Simulation summary

Compound, Case, Theory, Remark, Result
"Si(100)-(2×1), with one H on each dimer atom, carrying the product of Mo(MeCp)(CO)2(NO) → Mo(MeCp)(CO)(NO)* + CO", "H2 adsorbed, 1.18 nm² surface unit cell, gas-phase pressure of 10 Pa", transition-state theory on ωB97M-V//r²SCAN+rVV10, not checked against measurements, "log10 θeq of the intact molecule at 250 °C, neglecting reactions -6.8"
clean TiN(100) surface, "H2 adsorbed on a full inhibitor layer of trichloro(propyl)silane (bound by Si(nPr)Cl3 → SiC3H7Cl2* + Cl*; 1.7 per nm²), 1.78 nm² surface unit cell, gas-phase pressure of 10 Pa", transition-state theory on optB88-vdW//r²SCAN+rVV10, r2SCAN+rVV10 missed its lab check on layers' densities and losses, "log10 θeq of the intact molecule at 250 °C, neglecting reactions -7.7"
a-SiO2 (4.1 OH/nm²), "bis(1-dimethylamino-2-propoxo)copper adsorbed, 1.45 nm² surface unit cell, gas-phase pressure of 10 Pa", transition-state theory on rev-vdW-DF2//r²SCAN+rVV10, not checked against measurements; one patch of a glass that a learned potential made; the slab has a lower form, "log10 θeq of the intact molecule at 250 °C, neglecting reactions 0.0"
clean W(110), "tetrakis(ethylmethylamido)hafnium adsorbed on a full inhibitor layer of aniline (bound by aniline → C6H6N* + ½ H2; 2.7 per nm²), 1.48 nm² surface unit cell, gas-phase pressure of 10 Pa", transition-state theory on r²SCAN+rVV10, not checked against measurements; with estimated vibrations, "log10 θeq of the intact molecule at 250 °C, neglecting reactions -7.5"
a-Al2O3 (7.2 OH/nm²), "MoO2Cl2 adsorbed on a full inhibitor layer of octylphosphonic acid (bound by OctPO3H2 → OctPO3H2*; 4.5 per nm²), 1.11 nm² surface unit cell, gas-phase pressure of 10 Pa", transition-state theory on rev-vdW-DF2//r²SCAN+rVV10, not checked against measurements; one patch of a glass that a learned potential made; the reference layer relaxed to a lower form; the slab has a lower form; with estimated vibrations, "log10 θeq of the intact molecule at 400 °C, neglecting reactions -10.8"
a-HfO2 (6.7 OH/nm²), "Hf(NO3)4 adsorbed on a full inhibitor layer of acetic acid (bound by AcOH + OH* → C2H3O2* + H2O; 6.7 per nm²), less one molecule per cell,, 1.19 nm² surface unit cell, gas-phase pressure of 10 Pa", transition-state theory on optB88-vdW//r²SCAN+rVV10, not checked against measurements; one patch of a glass that a learned potential made; with estimated vibrations, "log10 θeq of the intact molecule at 250 °C, neglecting reactions -1.7"
distorted bare cubic TaN(100) surface, "MoCl5 adsorbed on a full inhibitor layer of pyridine (bound by pyridine → C5H4N* + ½ H2; 5.2 per nm²), less one molecule per cell,, 1.54 nm² surface unit cell, gas-phase pressure of 10 Pa", transition-state theory on optB88-vdW//r²SCAN+rVV10, "not checked against measurements; each molecule is taken to wait as the bound ion; its electronic state is in doubt; the adsorbed precursor is ionized, so this holds only at about one per cell; the ideal slab's distortion is peculiar to this cell; with estimated vibrations", "log10 θeq of the intact molecule at 400 °C, neglecting reactions 0.0"
clean Ru(0001), "HfCl4 adsorbed on a full inhibitor layer of octylphosphonic acid (bound by OctPO3H2 → PC8H18O3* + ½ H2; 5.7 per nm²), 1.57 nm² surface unit cell, gas-phase pressure of 10 Pa", transition-state theory on rev-vdW-DF2//r²SCAN+rVV10, not checked against measurements; with estimated vibrations, "log10 θeq of the intact molecule at 250 °C, neglecting reactions -10.4"
bare Pt(111), "MoCl5 adsorbed on a full inhibitor layer of butanal (bound by butanal → C4H7O* + ½ H2; 5.4 per nm²), less one molecule per cell,, 1.67 nm² cell, gas at 10 Pa", transition-state theory on rev-vdW-DF2//r²SCAN+rVV10, "not checked against measurements; it binds more strongly between the inhibitors; rates may be too high at low temperature; the adsorbed precursor is ionized, so this holds only at about one per cell; the reference layer relaxed to a lower form; with estimated vibrations", "log10 θeq of the intact molecule at 400 °C, neglecting reactions -8.0"
hydroxylated w-ZnO(0001) with 5.6 bridging OH nm⁻², "tetrakis(dimethylamido)hafnium adsorbed on a full inhibitor layer of (dimethylamino)trimethylsilane (bound by SiMe3(NMe2) + H* → SiC3H9* + C2H7N; 2.8 per nm²), 1.44 nm² surface unit cell, gas-phase pressure of 10 Pa", transition-state theory on r²SCAN+rVV10, not checked against measurements; the polar slab has an unscreened field; with estimated vibrations, "log10 θeq of the intact molecule at 250 °C, neglecting reactions -10.7"
"OH-terminated disordered RuO2 layer on Ru(0001) at 3.8 OH/nm², modelling native ruthenium oxide", "H2 adsorbed on a full inhibitor layer of bis(dimethylamino)dimethylsilane (bound by SiMe2(NMe2)2 + H* → SiC4H12N* + C2H7N; 1.9 per nm²), 1.57 nm² surface unit cell, gas-phase pressure of 10 Pa", transition-state theory on r²SCAN+rVV10, this method missed its lab check on layers' densities and losses; one patch of a glass that a learned potential made; the reference surface relaxed to a lower form, "log10 θeq of the intact molecule at 250 °C, neglecting reactions -8.2"
bare Co(0001), "MoCl5 adsorbed on a full inhibitor layer of trimethoxy(propyl)silane (bound by Si(nPr)(OMe)3 → SiC6H15O3* + ½ H2; 1.4 per nm²), 1.47 nm² cell, gas at 10 Pa", transition-state theory on rev-vdW-DF2//r²SCAN+rVV10, not checked against measurements; with estimated vibrations, "log10 θeq of the intact molecule at 400 °C, neglecting reactions 0.0"
a-Si3N4 with an areal density of 4.3 per nm² for NH2 and 4.3 per nm² for NH, "H2O adsorbed on a full inhibitor layer of octylphosphonic acid (bound by OctPO3H2 + NH2* → PC8H18O3* + NH3; 4.3 per nm²), 1.16 nm² surface unit cell, gas-phase pressure of 10 Pa", transition-state theory on HSE06-D3(BJ)//r²SCAN+rVV10, r2SCAN+rVV10 missed its lab check on layers' densities and losses; one patch of a glass that a learned potential made; the slab has a lower form, "log10 θeq of the intact molecule at 250 °C, neglecting reactions -11.6"
clean Ir(111), "MoCl5 adsorbed on a full inhibitor layer of aniline (bound by aniline → aniline*; 1.3 per nm²), 1.59 nm² surface unit cell, gas-phase pressure of 10 Pa", transition-state theory on r²SCAN+rVV10, not checked against measurements; with estimated vibrations, "log10 θeq of the intact molecule at 400 °C, neglecting reactions 0.0"
clean Cu(111), "Si(NCO)4 adsorbed, 0.88 nm² surface unit cell, gas-phase pressure of 10 Pa", transition-state theory on optB88-vdW//r²SCAN+rVV10, not checked against measurements, "log10 θeq of the intact molecule at 250 °C, neglecting reactions -7.0"
"amorphous Ta2O5 with 4.7 OH per nm², carrying the product of O-H* + Ru(dmpd)2 → O-Ru(dmpd)* + Hdmpd", "H2 adsorbed, 1.27 nm² cell, gas at 10 Pa", transition-state theory on r²SCAN+rVV10, not checked against measurements; one patch of a glass that a learned potential made; the precursor's own reaction is doubtful; the reference surface relaxed to a lower form; the slab has a lower form, "log10 θeq of the intact molecule at 250 °C, neglecting reactions -7.1"